{"compound": "HoCoSn", "space_group": "Pnma", "method": "r2SCAN", "Neel temperature without 4f moments [K]": 226, "Curie Weiss temperature without 4f moments [K]": -92}
{"compound": "Dy3NiGaSe7", "space_group": "P63", "method": "r2SCAN", "Neel temperature without 4f moments [K]": 15, "mean field temperature without 4f moments [K]": 105, "Curie Weiss temperature without 4f moments [K]": -104}